## gas-phase reaction Ta(NtBu)Et3 → Ta(NtBu)Et2 + Et
a collision-limit estimate on ωB97M(2)//PBE0-D3(BJ) results
remark: not checked against measurements
log₁₀ of the upper-bound high-pressure-limit rate coefficient in s⁻¹ at 200 °C: -15.2
log₁₀ of the upper-bound high-pressure-limit rate coefficient in s⁻¹ at 300 °C: -9.2
log₁₀ of the upper-bound high-pressure-limit rate coefficient in s⁻¹ at 400 °C: -4.9